Calculated properties

When an O atom (bonded to 1 In, 1 Ga and 1 Zn; 2.96 Å from the defect) at an O vacancy (charge +2; the missing O was bonded to 1 In and 2 Ga; nearest metals In at 2.2 Å, Ga at 3.0 Å, Ga at 3.0 Å, Zn at 3.1 Å and Ga at 3.4 Å) in a-In–Ga–Zn–O with cation ratio In:Ga:Zn = 1:1:2 is calculated with r²SCAN (remark: such values missed their lab check; a learned potential made the glass), the ¹⁷O QCC (C_Q) is 4.87 MHz and the electric-field-gradient (EFG) asymmetry η is 0.68.

We ran DD-r2SCAN on a defect pair of Li substituting for Zn and a vacancy on the O sublattice (Li_Zn–V_O) in InGaZnO4 (space group P2/m, no. 10) (no cation disorder, O site with first shell of 3 In + 1 Zn at mean distance 2.12 Å, net spin moment 1 μB in charge state 0 and 0 μB in charge state -1) (remark: one charge is never the lowest (negative U); such values missed their lab check) and found that its Franck–Condon shift d_FC in charge state 0, from the geometry of charge state -1 is 1.04 eV, its dimensionless Huang–Rhys coupling constant S for the defect relaxing in charge state 0 from its charge -1 geometry is 41, its accepting-mode phonon energy ħΩ for charge state 0, along the 0/-1 configuration coordinate is 21 meV, its Franck–Condon shift d_FC in charge state -1, from the geometry of charge state 0 is 0.85 eV, its dimensionless Huang–Rhys coupling constant S for the defect relaxing in charge state -1 from its charge 0 geometry is 31 and its accepting-mode phonon energy ħΩ for charge state -1, along the 0/-1 configuration coordinate is 22 meV.

When the gas-phase reaction SiH3(NEtMe) → SiH3 + NEtMe is calculated with a collision-limit estimate on r2SCAN-D4//PBE0-D3(BJ) (remark: not checked against measurements), the upper-limit estimate of log10(k_∞ / s⁻¹) at T = 200 °C is -18.2, the upper-limit estimate of log10(k_∞ / s⁻¹) at T = 300 °C is -11.7 and the upper-limit estimate of log10(k_∞ / s⁻¹) at T = 400 °C is -7.2.

We ran ωB97M-V//ωB97X-D3(BJ) on the gas-phase dissociation MeOCH2CH2OMe → CH3OCH2CH2O + CH3 (parent molecule: 1,2-dimethoxyethane) (remark: not checked against measurements) and found that its ΔE_diss(0 K) is 3.46 eV.

We ran PBE0-D3(BJ)/SMD//B3LYP-D4 on the aqueous cleavage of the Si-H bond of SiH(GeH3)2-H (a cluster model of SiGe) by water (3 further explicit waters, in pure water, direct path with no adduct) (remark: this method missed its lab check; the change with temperature is unreliable) and found that its log10 of the per-bond transition state theory rate in s⁻¹ at 80 °C in pure H2O is -6.8 and its log10 of the per-bond transition state theory rate in s⁻¹ at 160 °C in pure H2O is -4.8.

When Al on Zr's site in HfZrO4 (space group Pc) (polar orthorhombic phase, Hf and Zr in alternate (001) planes, charge -1) is calculated with r²SCAN, the Bader atomic charge at a single Hf site (distance to defect centre: 4.2 Å) is 2.65 e.

We ran r²SCAN on an O vacancy with added H and F near the interface of amorphous HfO2 on amorphous InGaZn4O7 (0.6 Å into the amorphous InGaZn4O7 from interface 1) (remark: one site in one model; one charge is only metastable; the glass itself may hold the carrier; the same calculation in HSE06 missed its lab check) and found that its thermodynamic transition level ε(+2/0) relative to the valence band maximum of amorphous InGaZn4O7 is 2.23 eV and its thermodynamic transition level ε(+1/0) relative to the valence band maximum of amorphous InGaZn4O7 is -0.01 eV.

We ran r2SCAN-D4//ωB97X-D3(BJ) on the gas-phase dissociative electron attachment e⁻ + CdH → Cd + H⁻ (remark: not checked against measurements) and found that its thermochemical threshold at 0 K is 0.24 eV.

When the gas-phase dissociative ionization e⁻ + SiOCl(OH) → SiO(OH)⁺ + Cl + 2 e⁻ is calculated with r2SCAN-D4//ωB97X-D3(BJ) (remark: not checked against measurements), the thermochemical threshold at 0 K is 13.69 eV.

When Na_Ru in a-Ru37Ta37N26 (mean of the per-site values) is calculated with PBEsol on r2SCAN geometries (remark: not checked against measurements; a learned potential made the glass; some hops differ from the host atom's; only 2 sites gave a value; sites were chosen for an easy hop of the host's atom), the binding energy of the solute–V_Ru pair at neighbouring sites (positive = bound) is 0.64 eV.

We ran ωB97M-V//ωB97X-D3(BJ) on the gas-phase dissociative electron attachment e⁻ + Sb(NH2)2 → Sb(NH2) + NH2⁻ (remark: not checked against measurements; a ground state's spin is unsure) and found that its thermochemical threshold at 0 K is 1.95 eV.

When the reaction N-H* + SiH3(NSi2H6) → N-SiH3* + disilazane on amorphous Si3N4 with 4.3 NH2 and 4.3 NH per nm² (1.16 nm² cell, gas at 10 Pa) is calculated with transition-state theory on optB88-vdW//r2SCAN+rVV10 (remark: r2SCAN+rVV10 missed its lab check on sticking probabilities; its edge-sharing tetrahedra may be unusually reactive; one patch of a glass that a learned potential made; the slab has a lower form; with estimated vibrations), the log10(k/s⁻¹) from the adsorbed state at 250 °C is 2.9.

When the Ni vacancy on Al/Ni-terminated D513 Ni2Al3(01-11) (ideal cut, lowest-energy termination) is calculated with RPBE (remark: the same calculation in r2SCAN missed its lab check on pure metals' adatoms; this ideal face wouldn't be stable in equilibrium), the energy barrier to migration parallel to [100] is 1.82 eV and the Q_∥ (E_f + E_m) for diffusion parallel to [100], stoichiometric crystal at 300 °C is 2.00 eV.

We ran DD-r2SCAN on Mg substituting for Hf (Mg_Hf) in monoclinic HfO2 (space group P2_1/c, no. 14) (M_tot = 1 μ_B at q = -1, M_tot = 0 μ_B at q = -2) (remark: one charge is never the lowest (negative U); from an extrapolated curve; such barriers missed their lab check, and real ones can be far lower) and found that its nonradiative electron capture barrier in the Marcus approximation, charge state -1 before capture is 2.34 eV.

When a Mo interstitial defect (Mo_i) in ZB GaAs is calculated with HSE (remark: a lower state may be missing; this method missed its lab check), the highest stable charge state is 2 e and the lowest stable charge state is 0.00 e.

When N substituting for O (N_O) in rutile GeO2 (uncharged, spin magnetic moment 1 μ_B) is calculated with HSE, the smallest eigenvalue of the on-site force-constant matrix of N is 9.8 eV/Å², the intermediate principal value of the onsite force-constant tensor Φ_ii of the nitrogen atom is 23.1 eV/Å² and the on-site force constant of N along the stiffest direction is 33.4 eV/Å².

We ran HSE06-D3(BJ) on r2SCAN+rVV10 geometries on one H2 molecule on free-standing monolayer 1H-WS2 with one S vacancy in the upper face (remark: r2SCAN+rVV10 missed its lab check on the few such cases measured; one such state, which may not be the lowest) and found that its energy relative to the free gas (dissociated and chemisorbed) is -0.57 eV.

When the gas-phase dissociation Ru(EtCp) → Ru + EtCp is calculated with r2SCAN-D4//ωB97X-D3(BJ) (remark: not checked against measurements; an atom's spin-orbit lowering may be too small), the ΔE_diss(0 K) is 3.09 eV.

We ran dielectric-dependent range-separated hybrid r2SCAN on Ta on Zr's site in free-standing monolayer 1T-ZrSe2 (remark: a charge is only barely stable; such values missed their lab check) and found that its trap level E_t − E_v (−1/−2) is 1.76 eV, its trap depth E_c − E_t (−1/−2) is 0.06 eV and its (-1/-2) transition level referenced to vacuum is -4.74 eV.

When the reaction [C4H9O3P]H* + Hf(NMe2)4 → [C4H9O3P]Hf(NMe2)3* + HNMe2 (Hf(NMe2)4 = tetrakis(dimethylamido)hafnium) at a full inhibitor layer of butylphosphonic acid (bound by BuPO3H2 → PC4H10O3* + ½ H2; 5.6 per nm²), less one molecule per cell, on bare TiN(100) surface (cell footprint 1.78 nm², gas pressure set to 10 Pa) is calculated with transition-state theory on optB88-vdW//r2SCAN+rVV10 (remark: not checked against measurements; an unconfirmed saddle; with estimated vibrations), the log₁₀ of the net reaction rate per surface site (s⁻¹) at 150 °C, side reactions ignored is -18.1, the log₁₀ of the net reaction rate per surface site (s⁻¹) at 250 °C, side reactions ignored is -16.1 and the log₁₀ of the net reaction rate per surface site (s⁻¹) at 350 °C, side reactions ignored is -14.7.

We ran r2SCAN with HSE06 band edges on interstitial Pt in ZrO2 (space group Pca21) (remark: a lower state may be missing; the guest may have taken a host atom's site; spin-orbit coupling matters here, and is left out; less sure for a partly filled d or f shell; the host's gap may be too narrow) and found that its trap level E_t − E_v (0/−2) is 3.61 eV and its trap depth E_c − E_t (0/−2) is 1.89 eV.

When the recoil ejection of SiH2 from the surface of Si(111), with one H on each top Si atom, then modified (added H: 10.4 per nm²) (SiH2 recoiling as a unit along the outward normal, bound to the surface by 2 Si–Si bonds, its Si initially 1.48 Å below the uppermost atom, 1.15 nm² supercell at 0 K) is calculated with r2SCAN molecular dynamics (remark: this method missed its lab check on differences between elements' cohesive energies; the threshold for a recoil of one of its atoms alone could be quite different), the threshold recoil energy is 7.09 eV and the threshold recoil energy divided by the unrelaxed removal energy is 1.32.

When Ta(NH)F(ads) → Ta(NH)(ads) + F(ads) on ε-TaN(10-11) (N termination) is calculated with RPBE//rev-vdW-DF2 (remark: this method puts whole depositions too far uphill), the Δ_rE for separately adsorbed species is 0.49 eV.

We ran rev-vdW-DF2//r2SCAN+rVV10 on the removal of one surface atom as SiH4(g) on initially bare CoSi2(111), ending in a Si-Co-Si trilayer, after adsorbing 12.8 H per nm² (1.10 nm² cell) (remark: not checked against measurements; an upper bound) and found that its removal energy at the easiest site found, with any ligands taken from the surface is 2.35 eV.

When the Σ77 (645)[11-2] symmetric tilt grain boundary in CsCl-type RhAl is calculated with PBEsol + Landauer transport (remark: the same calculation in r2SCAN missed its lab check on pure metals' clean boundaries), the ASR (area-specific resistance) is 2.92 fΩ m², the 1 − T̄ (T̄ = mean electron transmission probability) is 55.7 % and the Landauer G/A is 0.1908 ×10¹⁵ S/m².

When the reaction Mg-O-H* + Hf(NMe2)4 → Mg-O-Hf(NMe2)3* + HNMe2 (next cycle's ligand exchange; following O-H* + MgCp2 → O-Mg(C5H5)* + CpH and then O-Mg(C5H5)* + H2O → O-Mg(OH)* + CpH; the grafted Mg is bonded to two O and one OH of the surface) on α-cristobalite SiO2(101) with 4.9 single silanols per nm² (1.63 nm² cell) is calculated with r2SCAN+rVV10 (remark: the reference surface relaxed to a lower form), the R(H-N) in the transition-state geometry, new bond is 1.41 Å, the R(Hf-O) in the transition-state geometry, new bond is 2.15 Å, the d(O–H) at the TS (bond cleaved) is 1.13 Å, the d(Hf–N) at the TS (bond cleaved) is 2.21 Å and the lower bound on the TS imaginary frequency is 790 cm^-1.

When adsorbed CH2NCH2 on Hf/N-terminated HfN(100) is calculated with r2SCAN+rVV10//rev-vdW-DF2 (remark: the same calculation in rev-vdW-DF2 missed its lab check; the program warned about an electronic state), the energy of formation from CH4(g), NH3(g) and H2(g) is 1.95 eV.

When the Σ13 (510)[001] symmetric tilt grain boundary in fcc Cu is calculated with RPBE (remark: not checked against measurements), the work of separation is 1.92 J m-2.

When B on Ga's site next to Mg on Ga's site in wurtzite GaN (space group P63mc) (charge -1, C1 symmetry) is calculated with PBEsol at r2SCAN's lattice, the shortest B–N bond length at the defect is 1.596 Å.

We ran optB88-vdW//rev-vdW-DF2 on the reaction TaCp(CO)3* → TaCp(CO)2* + CO* on Si-terminated TaSi2(10-12) (remark: this method puts whole depositions too far uphill; the surface itself rearranges) and found that its Δ_rE for separately adsorbed species is -0.56 eV.

We ran r2SCAN+rVV10 on the etch step *SnF + *O + HF(g) + HF(g) → *SnF-F + *O-H + HF(g) (HF splitting its H-F bond over SnF and O, with a second HF as the proton's relay) on fluorinated rutile SnO2(110), with 4.7 terminal F and 4.7 bridging F per nm² (A_cell = 1.29 nm²) (remark: other bonds change too; sensitive to the slab's thickness; the product isn't quite the equation's) and found that its change in zero-point energy from isolated reactants to isolated products is 0.14 eV.

When bis(cyclopentadienyl)ruthenium adsorbed on a full inhibitor layer of acetic acid (bound by AcOH → C2H3O2* + ½ H2; 7.6 per nm²), less one molecule per cell, on pristine Ru(0001) (in-plane cell area 1.57 nm²) is calculated with rev-vdW-DF2//r2SCAN+rVV10 (remark: not checked against measurements), the adsorption energy for molecular (undissociated) adsorption, negative if favorable is -0.40 eV.